the gas-phase ion-pair formation e⁻ + SiH3(NEtMe) → SiH2(NEtMe)⁺ + H⁻ + e⁻ / ωB97M-V//ωB97X-D3(BJ) (remark: not checked against measurements) / thermochemical threshold at 0 K: 9.15 eV
non-crystalline SiO2 with 4.1 surface OH groups per square nanometer, reaction O-H* + MoO2Br2 → O-MoO2Br* + HBr at a full inhibitor layer of acetic acid (bound by AcOH + OH* → C2H3O2* + H2O; 3.4 per nm²), less one molecule per cell,, 1.45 nm² slab cell, gas phase at 10 Pa / transition-state theory on r2SCAN+rVV10 (remark: not checked against measurements; one patch of a glass that a learned potential made; the slab has a lower form; with estimated vibrations) / log10 of the desorption rate constant of the gaseous product in s⁻¹ at 400 °C: 12.5 / log10 of the reactive sticking coefficient at 400 °C: -5.0
second transition state in the aqueous cleavage of the Si-O bond of SiF3-OGe(OH)3 (a cluster model of SiGe's oxide) by water (helped by H3PO4), 3 further explicit waters, etchant at 1 mol/L, associative path; at this point: Si-O forms / B3LYP-D4/C-PCM / Si-O bond distance (bond to the leaving group): 1.673 Å / modulus of the imaginary frequency ω_i: 94 cm-1 / Si-O distance (forming bond): 2.938 Å / angle of the bond being formed to the leaving-group bond: 77 degrees
C54 TiGe2, a < b < c axis setting / r²SCAN (remark: not checked against measurements) / ballistic conductance per unit area across the (111) plane: 0.539 ×10¹⁵ S/m² / average Sharvin conductance per unit area over all plane orientations: 0.527 ×10¹⁵ S/m²
amorphous Si3N4 surface with 4.3 F atoms and 4.3 NH groups per nm², reaction SiMe3(NMe2) → SiMe3* + NMe2* (opening one of the surface's Si-N bonds; SiMe3(NMe2) = (dimethylamino)trimethylsilane), 1.16 nm² slab cell, gas phase at 10 Pa / transition-state theory on ωB97M-V//r2SCAN+rVV10 (remark: r2SCAN+rVV10 missed its lab check on sticking probabilities; its edge-sharing tetrahedra may be unusually reactive; one patch of a glass that a learned potential made; the product can fall back, so it assumes a further step that takes 1 s; the saddle covers only part of the step; the slab has a lower form; with estimated vibrations) / log10 of the net rate per site in s⁻¹ at 150 °C, for this reaction in the absence of competing ones: -7.6 / log10 of the net rate per site in s⁻¹ at 250 °C, for this reaction in the absence of competing ones: -9.1 / log10 of the net rate per site in s⁻¹ at 350 °C, for this reaction in the absence of competing ones: -10.3 / log10 of the net rate per site in s⁻¹ at 450 °C, for this reaction in the absence of competing ones: -11.1
bare Rh(111), C atom (bonded to H and 2 C, and to Rh of the surface; one of 3 alike) of intact adsorbed pyridine, coverage 1.01 per nm² / r2SCAN ΔSCF on r2SCAN+rVV10 geometries (remark: not checked against measurements) / core-level C 1s binding-energy shift (relative to C bonded to H and 2 C in gaseous pyridine, 1.39 and 1.39 Å from its heavy neighbours, after adding the adsorbate-free surface's work function): -1.40 eV / initial-state part of the C 1s shift (relative to C bonded to H and 2 C in gaseous pyridine, 1.39 and 1.39 Å from its heavy neighbours, after adding the adsorbate-free surface's work function): 1.55 eV / final-state (screening) part of the C 1s shift (relative to C bonded to H and 2 C in gaseous pyridine, 1.39 and 1.39 Å from its heavy neighbours, after adding the adsorbate-free surface's work function): -2.95 eV
clean (-111) surface of monoclinic HfO2, ordered monolayer of the thiol C6HF5S (R-SH → RS* + H*, R = pentafluorophenyl, H* on a surface anion) / BEEF-vdW on rev-vdW-DF2 geometries (remark: this kind of calculation missed its lab check) / packing density with the lower energy per molecule (2.29 vs. 3.44): 2.29 molecules/nm²
HexSH adsorbed on Mo(110), with half a layer of O in threefold hollows (2×1), coverage 0.89 per nm², reacted: split into C6H13S (on Mo) and H (on Mo), 1 S-H bond opened / vdW-DF2 (remark: not checked against measurements; other products may be lower) / reaction energy for chemisorption from the gas, with reaction at the surface (negative = exothermic): -1.73 eV
gaseous SiH(NMe2), name: (dimethylamido)hydridosilicon / B2GP-PLYP-D3(BJ)//ωB97X-D3(BJ) (remark: not checked against measurements) / IE_v: 8.32 eV / adiabatic ionization energy: 7.92 eV
B-Nb2O5 (space group C2/c, monoclinic), Cu interstitial (Cu_i) / HSE (remark: a lower state may be missing; a less sure level; less sure for a partly filled d or f shell; a charge may not be stable; an unsure finite-size correction; the carriers may be the host's own; the host's gap is unsure; this method missed its lab check) / (+5/+4) defect level above the top of the valence band: 0.15 eV / (+5/+4) defect level below the bottom of the conduction band: 4.02 eV
Ru (space group P63/mmc, hexagonal), V_Ru at the maximum of the generalized stacking fault energy curve for 1/3[-12-10] slip on (10-10) / r²SCAN (remark: not checked against measurements) / segregation energy at the site closest to the fault plane (negative = bound): -0.400 eV / segregation energy at the lowest-energy site near the fault (negative = bound): -0.548 eV
regular Zn–O bond near the interface between amorphous InGa3Zn2O8 and amorphous HfO2 on top of it, 0.3 Å into the amorphous HfO2 from interface 1, total charge 0, reaction: Zn-O + H2O → Zn-OH + H-O / r2SCAN+rVV10 (remark: one path at one site in one model; not checked against measurements) / barrier for the forward reaction: 1.08 eV / reverse barrier: 0.76 eV / total-energy change from initial to final state: 0.32 eV
H at an interstitial site in a-In2O3, 23 sampled electron trap sites, E_F at the CBM / HSE06 (relaxed in HSE06) (remark: a learned potential made the glass) / proportion of sites with a stable charge of +1: 100 %
Cu (111), bare, H2 adsorbed on a full inhibitor layer of HCOOH (bound by HCOOH → CHO2* + ½ H2; 6.7 per nm²), slab cell with a surface area of 1.48 nm² / RPBE//r2SCAN+rVV10 (remark: r2SCAN+rVV10 missed its lab check on layers' densities and losses) / adsorption energy of the intact molecule, negative when bound: 0.02 eV
bare Pt(111), HfCl4 adsorbed on a full inhibitor layer of acetylacetone (enol) (bound by Hacac → C5H7O2* + ½ H2; 2.4 per nm²), 1.67 nm² cell / transition-state theory on optB88-vdW//r2SCAN+rVV10 (remark: not checked against measurements; with estimated vibrations) / Arrhenius E_des for intact molecular desorption at 250 °C: 0.93 eV / log10 of the molecular desorption rate constant in s⁻¹ at 150 °C: 6.0 / log10 of the molecular desorption rate constant in s⁻¹ at 250 °C: 8.2 / log10 of the molecular desorption rate constant in s⁻¹ at 350 °C: 9.6
dissociation of Al(CH3CH(CH2)CH3)Cl* into AlCl* and CH3CH(CH2)CH3* on Al/Co-terminated CoAl(110) / optB88-vdW//rev-vdW-DF2 (remark: this method puts whole depositions too far uphill) / surface reaction energy ΔE, each adsorbate in its own cell: -0.05 eV